Calculated properties

Crystal; System; Method; Remark; F–Ge bond length at the defect [Å]; net spin magnetic moment [Bohr magnetons]
alpha-GaN; F_i-Ge_Ga, Cs-symmetric defect, net charge 0; r2SCAN; further local modes may be missing; 1.946; 0